amorphous In-Ga oxide (In:Ga = 1:5), O atom (bonded to 3 Ga; 3.37 Å from the defect) at an O vacancy holding two H (charge +2; as one H on metal and a hydroxyl; the missing O was bonded to 1 In and 3 Ga; nearest metals Ga at 1.9 Å, Ga at 2.2 Å, Ga at 2.3 Å, In at 2.5 Å and Ga at 3.6 Å)
functional: DFT-r2SCAN
remark: such values missed their lab check; a learned potential made the glass
quadrupole coupling C_Q of ¹⁷O: 5.92 MHz
field-gradient asymmetry η: 0.61

amorphous In-Ga-Zn oxide (In:Ga:Zn = 4:2:3), O atom (bonded to 1 In, 1 Ga and 2 Zn at 1.96 to 2.13 Å), defect-free, quenched sample 6
functional: HSE06 on r2SCAN geometries
remark: such values missed their lab check; a learned potential made the glass
quadrupole coupling C_Q of ¹⁷O: 2.00 MHz

amorphous InGaZnO4 (a-InGaZnO4), O atom (bonded to 2 In and 1 Ga; 3.03 Å from the defect) at interstitial H (charge +1; as a hydroxyl; nearest metals Ga at 2.3 Å, In at 2.6 Å, Ga at 2.6 Å, Zn at 2.7 Å and Ga at 2.9 Å)
functional: DFT-r2SCAN
remark: such values missed their lab check; a learned potential made the glass
quadrupole coupling C_Q of ¹⁷O: 4.18 MHz
field-gradient asymmetry η: 0.42

amorphous mixed oxide of indium, gallium and zinc in the atomic proportions 4:1:1, O atom (bonded to 1 In and 2 Ga; 3.46 Å from the defect) at an O vacancy (charge +2; the missing O was bonded to 3 In and 1 Zn; nearest metals In at 2.3 Å, In at 2.4 Å, In at 2.4 Å, Zn at 2.7 Å and Ga at 3.6 Å)
functional: HSE06 on r2SCAN geometries
remark: such values missed their lab check; a learned potential made the glass; includes a lasting rearrangement of the glass
quadrupole coupling C_Q of ¹⁷O: 5.37 MHz

amorphous In-Ga-Zn oxide (In:Ga:Zn = 1:3:6), O atom (bonded to 1 Ga and 3 Zn at 1.89 to 2.17 Å), defect-free, quenched sample 3
functional: HSE06 on r2SCAN geometries
remark: such values missed their lab check; a learned potential made the glass; the sign means little, as η is near 1
quadrupole coupling C_Q of ¹⁷O: -3.08 MHz

amorphous mixed oxide of indium, gallium and zinc in the atomic proportions 1:1:4, O atom (bonded to 4 Zn; 3.50 Å from the defect) at interstitial H (charge -1; as H on metal; nearest metals In at 1.8 Å, In at 2.0 Å, Zn at 3.0 Å, Zn at 3.0 Å and Zn at 3.2 Å)
functional: LAK on r2SCAN geometries
remark: such values missed their lab check; a learned potential made the glass; usually not the lowest form at this charge; includes a lasting rearrangement of the glass
quadrupole coupling C_Q of ¹⁷O: 0.86 MHz

amorphous mixed oxide of indium, gallium and zinc in the atomic proportions 5:1:6, O atom (bonded to 1 In and 3 Zn at 1.96 to 2.22 Å), quenched, defect-free, sample ID 3
functional: DFT-r2SCAN
remark: such values missed their lab check; a learned potential made the glass
quadrupole coupling C_Q of ¹⁷O: -1.28 MHz
field-gradient asymmetry η: 0.33

amorphous In-Zn mixed oxide with a molar In-to-Zn ratio of 5:1, O atom (bonded to 3 In and 1 Zn; 3.67 Å from the defect) at an O vacancy (charge +2; the missing O was bonded to 4 In and 1 Zn; nearest metals Zn at 2.2 Å, In at 2.5 Å, In at 2.6 Å, In at 2.7 Å and In at 2.8 Å)
functional: HSE06 on r2SCAN geometries
remark: such values missed their lab check; a learned potential made the glass
quadrupole coupling C_Q of ¹⁷O: -3.21 MHz

amorphous mixed oxide of indium, gallium and zinc in the atomic proportions 2:1:1, O atom (bonded to 1 In, 1 Ga and 1 Zn; 3.08 Å from the defect) at interstitial H (charge -1; as H on metal; nearest metals Zn at 1.5 Å, Ga at 2.1 Å, In at 2.6 Å, In at 3.2 Å and Ga at 3.5 Å)
functional: HSE06 on r2SCAN geometries
remark: such values missed their lab check; a learned potential made the glass; usually not the lowest form at this charge; the sign means little, as η is near 1
quadrupole coupling C_Q of ¹⁷O: -2.51 MHz

amorphous In-Zn mixed oxide with a molar In-to-Zn ratio of 1:2, O atom (bonded to 4 In; 3.11 Å from the defect) at interstitial H (charge -1; as a hydroxyl; nearest metals In at 2.6 Å, Zn at 2.7 Å, In at 2.8 Å, Zn at 2.8 Å and Zn at 2.9 Å)
functional: LAK on r2SCAN geometries
remark: such values missed their lab check; a learned potential made the glass; metals trap two of the electrons, and in HSE06 such forms are almost never as stable as charge +1; includes a lasting rearrangement of the glass
quadrupole coupling C_Q of ¹⁷O: -1.90 MHz

amorphous mixed oxide of indium, gallium and zinc in the atomic proportions 1:3:2, O atom (bonded to 1 In, 1 Ga and 1 Zn; 3.85 Å from the defect) at interstitial H (charge -1; as a hydroxyl; nearest metals Zn at 2.4 Å, In at 2.7 Å, Ga at 2.7 Å, Zn at 2.7 Å and In at 2.8 Å)
functional: DFT-r2SCAN
remark: such values missed their lab check; a learned potential made the glass; metals trap two of the electrons, and in HSE06 such forms are almost never as stable as charge +1; includes a lasting rearrangement of the glass; the sign means little, as η is near 1
quadrupole coupling C_Q of ¹⁷O: 3.41 MHz
field-gradient asymmetry η: 0.93

amorphous Ga-Zn mixed oxide with a molar Ga-to-Zn ratio of 5:1, O atom (bonded to 1 Ga and 3 Zn; 2.28 Å from the defect) at interstitial H (charge +1; as a hydroxyl; nearest metals Ga at 2.5 Å, Ga at 2.5 Å, Zn at 2.5 Å, Zn at 2.5 Å and Ga at 2.6 Å)
functional: HSE06 on r2SCAN geometries
remark: such values missed their lab check; a learned potential made the glass; includes a lasting rearrangement of the glass
quadrupole coupling C_Q of ¹⁷O: -2.08 MHz

amorphous Ga-Zn oxide (Ga:Zn = 2:1), O atom (bonded to 2 Ga and 1 Zn; 3.02 Å from the defect) at interstitial H (charge -1; as H on metal; nearest metals Ga at 1.7 Å, Ga at 1.8 Å, Ga at 3.2 Å, Ga at 3.3 Å and Ga at 3.6 Å)
functional: LAK on r2SCAN geometries
remark: such values missed their lab check; a learned potential made the glass; usually not the lowest form at this charge; includes a lasting rearrangement of the glass
quadrupole coupling C_Q of ¹⁷O: 4.46 MHz

amorphous In-Ga mixed oxide with a molar In-to-Ga ratio of 1:2, O atom (bonded to 2 In and 2 Ga; 3.10 Å from the defect) at an O vacancy (charge +2; the missing O was bonded to 2 In and 1 Ga; nearest metals Ga at 2.1 Å, In at 2.4 Å, In at 2.7 Å, Ga at 3.0 Å and Ga at 3.4 Å)
functional: DFT-r2SCAN
remark: such values missed their lab check; a learned potential made the glass
quadrupole coupling C_Q of ¹⁷O: -2.21 MHz
field-gradient asymmetry η: 0.36

amorphous Ga-Zn mixed oxide with a molar Ga-to-Zn ratio of 1:2, O atom (bonded to 2 Ga and 1 Zn; 3.92 Å from the defect) at interstitial H (charge +1; as a hydroxyl; nearest metals Ga at 2.4 Å, Zn at 2.5 Å, Zn at 2.5 Å, Zn at 2.6 Å and Zn at 2.8 Å)
functional: HSE06 on r2SCAN geometries
remark: such values missed their lab check; a learned potential made the glass; includes a lasting rearrangement of the glass
quadrupole coupling C_Q of ¹⁷O: 5.65 MHz

amorphous mixed oxide of indium, gallium and zinc in the atomic proportions 3:1:2, O atom (bonded to 2 In and 2 Zn; 3.38 Å from the defect) at an O vacancy (charge +2; the missing O was bonded to 1 In, 1 Ga and 2 Zn; nearest metals Zn at 2.6 Å, Zn at 2.9 Å, Ga at 3.1 Å, In at 3.1 Å and In at 3.4 Å)
functional: HSE06 on r2SCAN geometries
remark: such values missed their lab check; a learned potential made the glass; includes a lasting rearrangement of the glass
quadrupole coupling C_Q of ¹⁷O: 3.58 MHz

amorphous mixed oxide of indium, gallium and zinc in the atomic proportions 3:1:1, O atom (bonded to 4 In; 3.40 Å from the defect) at interstitial H (charge +1; as a hydroxyl; nearest metals In at 2.5 Å, In at 2.8 Å, In at 2.9 Å, In at 3.1 Å and In at 3.1 Å)
functional: LAK on r2SCAN geometries
remark: such values missed their lab check; a learned potential made the glass
quadrupole coupling C_Q of ¹⁷O: 2.13 MHz

amorphous mixed oxide of indium, gallium and zinc in the atomic proportions 1:1:2, O atom (bonded to 2 In and 2 Zn; 3.68 Å from the defect) at interstitial H (charge +1; as a hydroxyl; nearest metals Zn at 2.3 Å, In at 2.6 Å, In at 2.8 Å, Ga at 2.8 Å and Zn at 3.3 Å)
functional: HSE06 on r2SCAN geometries
remark: such values missed their lab check; a learned potential made the glass
quadrupole coupling C_Q of ¹⁷O: -2.67 MHz

amorphous mixed oxide of indium, gallium and zinc in the atomic proportions 10:1:1, O atom (bonded to 4 In; 2.65 Å from the defect) at an O vacancy holding two H (charge 0; as two H on metals; the missing O was bonded to 4 In; nearest metals In at 2.1 Å, In at 2.2 Å, In at 2.3 Å, In at 2.3 Å and In at 3.4 Å)
functional: HSE06 on r2SCAN geometries
remark: such values missed their lab check; a learned potential made the glass
quadrupole coupling C_Q of ¹⁷O: -1.60 MHz

amorphous In2O3 (a-In2O3), O atom (bonded to 4 In; 3.24 Å from the defect) at an O vacancy (charge 0; the missing O was bonded to 4 In; nearest metals In at 1.6 Å, In at 2.1 Å, In at 2.1 Å and In at 2.7 Å)
functional: LAK on r2SCAN geometries
remark: such values missed their lab check; a learned potential made the glass; it may ionize in a larger cell
quadrupole coupling C_Q of ¹⁷O: -3.01 MHz

amorphous mixed oxide of indium, gallium and zinc in the atomic proportions 2:1:3, O atom (bonded to 2 In and 2 Zn at 1.97 to 2.23 Å), quenched, defect-free, sample ID 2
functional: r2SCAN with semicore states
remark: such values missed their lab check; a learned potential made the glass
quadrupole coupling C_Q of ¹⁷O: 5.68 MHz

amorphous In-Zn mixed oxide with a molar In-to-Zn ratio of 1:5, O atom (bonded to 4 Zn; 3.40 Å from the defect) at interstitial H (charge -1; as a hydroxyl; nearest metals Zn at 2.4 Å, Zn at 2.5 Å, Zn at 2.5 Å, Zn at 2.6 Å and Zn at 2.7 Å)
functional: LAK on r2SCAN geometries
remark: such values missed their lab check; a learned potential made the glass; metals trap two of the electrons, and in HSE06 such forms are almost never as stable as charge +1; includes a lasting rearrangement of the glass
quadrupole coupling C_Q of ¹⁷O: -2.03 MHz

amorphous mixed oxide of indium, gallium and zinc in the atomic proportions 2:2:1, O atom (bonded to 2 In and 1 Ga; 2.80 Å from the defect) at interstitial H (charge -1; as H on metal; nearest metals In at 1.8 Å, Ga at 2.7 Å, In at 2.9 Å, Ga at 3.3 Å and Ga at 3.7 Å)
functional: LAK on r2SCAN geometries
remark: such values missed their lab check; a learned potential made the glass; usually not the lowest form at this charge; includes a lasting rearrangement of the glass
quadrupole coupling C_Q of ¹⁷O: 4.07 MHz

amorphous In-Zn oxide (In:Zn = 1:1), O atom (bonded to 3 In and 1 Zn; 3.17 Å from the defect) at interstitial H (charge +1; as a hydroxyl; nearest metals Zn at 2.4 Å, In at 2.5 Å, Zn at 2.6 Å, In at 2.6 Å and In at 2.7 Å)
functional: LAK on r2SCAN geometries
remark: such values missed their lab check; a learned potential made the glass
quadrupole coupling C_Q of ¹⁷O: -2.10 MHz

amorphous In-Zn oxide (In:Zn = 2:1), O atom (bonded to 3 In; 3.13 Å from the defect) at an O vacancy holding one H (charge -1; as H on metal; the missing O was bonded to 3 In; nearest metals In at 1.5 Å, In at 2.1 Å, In at 2.4 Å, Zn at 2.4 Å and In at 3.6 Å)
functional: LAK on r2SCAN geometries
remark: such values missed their lab check; a learned potential made the glass; it may ionize in a larger cell; metals trap two of the electrons, and in HSE06 such forms are almost never as stable as charge +1; includes a lasting rearrangement of the glass
quadrupole coupling C_Q of ¹⁷O: -4.58 MHz

amorphous mixed oxide of indium, gallium and zinc in the atomic proportions 3:2:1, O atom (bonded to 2 Ga and 1 Zn; 3.99 Å from the defect) at an O vacancy (charge 0; the missing O was bonded to 2 In and 2 Ga; nearest metals In at 1.9 Å, Ga at 2.2 Å, In at 2.3 Å, Ga at 2.4 Å and In at 2.9 Å)
functional: LAK on r2SCAN geometries
remark: such values missed their lab check; a learned potential made the glass; the sign means little, as η is near 1
quadrupole coupling C_Q of ¹⁷O: -3.88 MHz